DD-RSH-CAM run on monoclinic AlInTe3 in Cc, monoclinic, vacancy on the tellurium sublattice, 4a position with (x, y, z) = (0.39, 0.43, 0.65) (remark: further charges may be stable) finished: transition level above valence band (+2/0) = 0.11 eV, transition level below conduction band (+2/0) = 1.71 eV, transition level above valence band (0/-1) = 1.56 eV, transition level below conduction band (0/-1) = 0.27 eV, transition level above valence band (-1/-2) = 1.68 eV, transition level below conduction band (-1/-2) = 0.15 eV
r2SCAN+rVV10 run on anti-Th3P4-type Bi3Pr4(1 1 0) surface, outermost layer half a plane of Pr, subsurface Bi finished: tensile surface stress averaged over directions = 0.4 N/m
r²SCAN run on triclinic copper tungstate(0 1 -1) surface in P-1, triclinic, outermost layer O, subsurface Cu finished: moment within spheres of topmost atoms (Cu) = 0.58 μB
HSE run on cubic yttrium oxide in Ia-3, cubic, defect pair of a vacancy on the oxygen sublattice and a vacancy on the yttrium sublattice (remark: the host may rearrange around v_O–v_Y(+2)) finished: transition level above valence band (+2/-1) = 1.37 eV, transition level below conduction band (+2/-1) = 4.29 eV
r²SCAN run on orthorhombic Ga4NiLu(0 1 0) surface in Cmcm, orthorhombic, outermost layer Ga, subsurface Lu finished: work function = 4.48 eV
HSE run on 6H-Ta2Ba4O9 in P6_3/m, hexagonal, tantalum-site titanium finished: transition level above valence band (+1/-1) = 1.51 eV, transition level below conduction band (+1/-1) = 4.08 eV
r²SCAN run on Ti3B4 in Immm, dilute Mg solute on Ti's site (remark: with a chemical potential of -0.26 eV for the replaced atom) finished: heat of solution from its element = 2.43 eV
r2SCAN+rVV10 run on monoclinic NbFeTe2 in P2_1/c, monoclinic finished: magnetic moment = 0.50 μB per atom
HSE run on Sc0.5Al0.5F3 in R-3c, rhombohedral, random-alloy phase finished: calculated band gap with spin-orbit coupling = 8.97 eV
r²SCAN run on LaPd2SbP in P4/nmm, (001) surface, ending in half a plane of Pd over Sb finished: outer atoms move out from slab middle (Pd) = -0.56 Å
r2SCAN with HSE06 band edges run on HP3-silicon disulfide, interstitial hydrogen atom, in the growth limit that most favours this defect finished: formation energy with Fermi level in mid gap = 1.67 eV
r²SCAN run on tetragonal platinum manganese in P4/mmm, tetragonal, neutral vacancy on the platinum sublattice, Pt-rich chemical potentials finished: formation energy = 2.47 eV
r²SCAN run on fluorite-type holmium dihydride(1 1 0) surface, outermost layer HoH2, subsurface HoH2 finished: outer atoms move out from slab middle (Ho) = -0.20 Å, outer atoms move out from slab middle (H) = 0.08 Å
HSE run on CaGe2VO7 in C2, (001) surface, ending in O over Ge, from the bulk band edges finished: ionization energy = 6.66 eV
r²SCAN run on YZn0.767Mg0.233 in Pm-3m, cubic, random-alloy phase finished: volume = 23.7 Å³ per atom
r2SCAN+rVV10 run on monoclinic IrCo3Se8 in C2/m, monoclinic finished: exfoliation energy = 38.8 meV/Å², exfoliation energy = 138 meV/atom, exfoliation energy without relaxing the layer = 47.4 meV/Å², layer work function = 5.63 eV, layer thickness between outermost nuclei = 2.78 Å
r2SCAN+rVV10 with HSE06 band edges run on monoclinic bismuth diselenide in C2/m, monoclinic, selenium-site antimony, 4i site, fractional coordinates 0.39, 0, 0.93, growth regime where this defect forms most readily (remark: further charges may be stable) finished: formation energy with Fermi level at valence band top (charge +3) = 0.14 eV, formation energy with Fermi level at valence band top (charge +2) = 1.11 eV, formation energy with Fermi level at valence band top (charge +1) = 1.41 eV, formation energy with Fermi level at valence band top (charge -1) = 2.15 eV
HSE run on chalcopyrite copper indium sulfide(0 0 1) surface, outermost layer half a plane of CuIn, subsurface 2 S, from the bulk band edges finished: ionization energy = 4.88 eV; vs expt.: CuInS2 (I-42d): ionisation energy 5.05 eV
r2SCAN with HSE06 band edges run on tetragonal Ga2BiS4 in P4/nnc, tetragonal, sulfur-site fluorine, in the growth limit that most favours this defect (remark: further charges may be stable) finished: formation energy with Fermi level at valence band top (charge +1) = -0.71 eV, formation energy with Fermi level at valence band top (charge 0) = 1.65 eV, formation energy with Fermi level at valence band top (charge -1) = 3.55 eV
HSE run on triclinic TiRbBr3(0 0 1) surface in P-1, triclinic, outermost layer RbBr, subsurface 2 Br, from the bulk band edges finished: electron affinity = 1.59 eV
r²SCAN run on hexagonal In3Pt2PdY3(10-10) surface in P-62m, hexagonal, outermost layer half a plane of In, subsurface Pt finished: work function = 3.94 eV
HSE run on orthorhombic NbLa3O7(1 1 0) surface in C222_1, orthorhombic, outermost layer O, subsurface 2 O, from the bulk band edges finished: electron affinity = 2.04 eV
r2SCAN with HSE06 band edges run on maricite-type VMgAgO4, vacancy on the vanadium sublattice (remark: further charges may be stable) finished: transition level above valence band (0/-1) = 1.29 eV, transition level below conduction band (0/-1) = 2.53 eV, transition level above valence band (-1/-2) = 1.83 eV, transition level below conduction band (-1/-2) = 1.99 eV, transition level above valence band (-2/-4) = 2.45 eV, transition level below conduction band (-2/-4) = 1.37 eV
r2SCAN+rVV10 with HSE06 band edges run on RbSb2Po4 in P-1, Sb vacancy, site 2i at 0.15 0.2 0.53 (remark: further charges may be stable) finished: transition level above valence band (0/-1) = 0.00 eV, transition level below conduction band (0/-1) = 0.51 eV, transition level above valence band (-1/-3) = 0.49 eV, transition level below conduction band (-1/-3) = 0.02 eV